## Bi2 F11 Fe1 (Ibam)
r²SCAN+U results
states at the Fermi level per eV per atom of its element (Bi 6s): 0.29
states at the Fermi level per eV per atom of its element (Bi 6p): 0.025
states at the Fermi level per eV per atom of its element (Fe 3d): 0.098
states at the Fermi level per eV per atom of its element (F 2p): 0.095

## Mg1 Zn23 Zr6 (Fm-3m)
r2SCAN results
states at the Fermi level per eV per atom of its element (Zr 4d): 0.76
states at the Fermi level per eV per atom of its element (Zn 3d): 0.008

## RuZn3 (I4/mmm)
r2SCAN results
states at the Fermi level per eV per atom of its element (Ru 4d): 0.55
states at the Fermi level per eV per atom of its element (Zn 3d): 0.012

## B3 Co1 Ir6 (P21/m)
r2SCAN results
states at the Fermi level per eV per atom of its element (Co 3d): 0.57
states at the Fermi level per eV per atom of its element (Ir 5d): 0.52
states at the Fermi level per eV per atom of its element (B 2p): 0.075

## As1 P2 Pd8 (C2/m)
r2SCAN results
states at the Fermi level per eV per atom of its element (Pd 4d): 0.23
states at the Fermi level per eV per atom of its element (As 4s): 0.061
states at the Fermi level per eV per atom of its element (As 4p): 0.30
states at the Fermi level per eV per atom of its element (P 3p): 0.38

## Ni2 P1 Si1 (Pbca)
r2SCAN results
states at the Fermi level per eV per atom of its element (Ni 3d): 0.38
states at the Fermi level per eV per atom of its element (Si 3p): 0.24
states at the Fermi level per eV per atom of its element (P 3p): 0.28

## Al1 Ir1 Sc1 (Pnma)
r2SCAN results
states at the Fermi level per eV per atom of its element (Sc 3d): 0.63
states at the Fermi level per eV per atom of its element (Ir 5d): 0.31
states at the Fermi level per eV per atom of its element (Al 3p): 0.46

## Ca8 Cu2 Mg1 (C2/m)
r2SCAN results
states at the Fermi level per eV per atom of its element (Ca 3d): 0.61
states at the Fermi level per eV per atom of its element (Cu 3d): 0.042

## CaRh3Ge7 (R-3c)
r2SCAN results
states at the Fermi level per eV per atom of its element (Ca 3d): 0.19
states at the Fermi level per eV per atom of its element (Rh 4d): 0.20
states at the Fermi level per eV per atom of its element (Ge 4s): 0.036
states at the Fermi level per eV per atom of its element (Ge 4p): 0.22

## Ag3 Ca2 Ge1 (Fmmm)
r2SCAN results
states at the Fermi level per eV per atom of its element (Ca 3d): 0.30
states at the Fermi level per eV per atom of its element (Ag 4d): 0.046
states at the Fermi level per eV per atom of its element (Ge 4s): 0.039
states at the Fermi level per eV per atom of its element (Ge 4p): 0.81

## Au1 La5 Pt4 (Immm)
r2SCAN results
states at the Fermi level per eV per atom of its element (La 5d): 0.53
states at the Fermi level per eV per atom of its element (La 4f): 0.078
states at the Fermi level per eV per atom of its element (Pt 5d): 0.054
states at the Fermi level per eV per atom of its element (Au 5d): 0.025

## Eu1 La1 Ru4 Si4 (P4/mmm)
r2SCAN results
states at the Fermi level per eV per atom of its element (La 5d): 0.52
states at the Fermi level per eV per atom of its element (La 4f): 0.067
states at the Fermi level per eV per atom of its element (Eu 5d): 0.47
states at the Fermi level per eV per atom of its element (Eu 4f): 2.03
states at the Fermi level per eV per atom of its element (Ru 4d): 0.51
states at the Fermi level per eV per atom of its element (Si 3p): 0.21